DFT results

## elementary step CH3CH2I* → CH2CH2I* + H* on CH3-covered Ru(0001) with 5.9 preadsorbed CH3 per nm², surface cell area 1.02 nm²
r2SCAN+rVV10//rev-vdW-DF2 results
remark: not checked against measurements; an adsorbed state may be short-lived
ΔE of reaction with adsorbates at infinite separation: 0.14 eV

## clean Mo(110) surface, reaction MoCl5 → MoCl4* + Cl* at a full inhibitor layer of methanethiol (bound by MeSH → CH3S* + ½ H2; 7.8 per nm²), 1.54 nm² supercell
r2SCAN+rVV10 results
remark: not checked against measurements; a product has no bond to the surface, and might desorb
reaction energy to the adsorbed products, relative to the separated reactants: -1.64 eV

## amorphous SiO2 with 4.1 F per nm², etch step (*O)2SiF2 + CF4(g) → (*O)SiF3 + *OCF3 (CF4 breaking the Si-O back bond), at the Si that starts bonded to F at 1.56, F at 1.58, O at 1.60 and O at 1.61 Å, whose 1.61 Å bond breaks, 1.45 nm² cell
rev-vdW-DF2//r2SCAN+rVV10 results
remark: not checked against measurements; an adsorbed atom ends beneath the surface; one patch of a glass that a learned potential made; one site of one small amorphous model; the surface is metastable, as it has a lower form
reaction energy from separated reactants to product at the most favorable site found: 0.03 eV